| crystal | symmetry | method | average distance d_avg from Hf to the 5 nearest atoms [Å] |
|---|---|---|---|
| Hf3TiTa4Si4 | Amm2 | r2SCAN | 2.749 |
| HfZrTi6Ge4 | Amm2 | r2SCAN | 2.726 |
| KLaHf2O6 | C2/m | r2SCAN | 2.030 |
| Hf6C3O2 | C2/m | r2SCAN | 2.284 |
| Hf5ZrC3O2 | P1 | r2SCAN | 2.283 |